Simulation summary

Ti3Pd3Au2 [P4/mmm] by r²SCAN => ⟨V_Bader⟩(Ti) 9.9 Å^3, ⟨V_Bader⟩(Pd) 19.1 Å^3, ⟨V_Bader⟩(Au) 20.4 Å^3
Rh4IrCu [C2/m] by r²SCAN => ⟨V_Bader⟩(Rh) 13.8 Å^3, ⟨V_Bader⟩(Ir) 15.6 Å^3, ⟨V_Bader⟩(Cu) 10.3 Å^3
CoCu14Ga [Amm2] by r²SCAN => ⟨V_Bader⟩(Co) 11.7 Å^3, ⟨V_Bader⟩(Cu) 11.5 Å^3, ⟨V_Bader⟩(Ga) 12.3 Å^3
YCo3Si7 [R-3c] by r²SCAN => ⟨V_Bader⟩(Y) 13.0 Å^3, ⟨V_Bader⟩(Co) 13.0 Å^3, ⟨V_Bader⟩(Si) 13.4 Å^3
alpha-Cd3P2 [P42/nmc] by r²SCAN => ⟨V_Bader⟩(Cd) 21.7 Å^3, ⟨V_Bader⟩(P) 27.1 Å^3
Mn2NiPtN [P4/mmm] by r²SCAN => ⟨V_Bader⟩(Mn) 9.4 Å^3, ⟨V_Bader⟩(Ni) 10.3 Å^3, ⟨V_Bader⟩(Pt) 21.2 Å^3, ⟨V_Bader⟩(N) 8.8 Å^3
Ba2CuGa [R3m] by r²SCAN+rVV10 => ⟨V_Bader⟩(Ba) 48.8 Å^3, ⟨V_Bader⟩(Cu) 23.7 Å^3, ⟨V_Bader⟩(Ga) 30.1 Å^3
Ba2CdTeO6 [R-3] by r²SCAN => ⟨V_Bader⟩(Ba) 22.6 Å^3, ⟨V_Bader⟩(Cd) 13.1 Å^3, ⟨V_Bader⟩(Te) 8.3 Å^3, ⟨V_Bader⟩(O) 13.4 Å^3